Simulation summary

Cs2O6Zn5 [P-4m2, no. 115]; r²SCAN+rVV10; crystal density: 5.90 g/cc; signed distance to the hull of all other phases (positive above): 102 meV/atom; cohesive energy per atom: 3.59 eV atom⁻¹
Rh2AlH2 [I4/mmm]; GGA-PBE; net magnetization: 0.00 μB per atom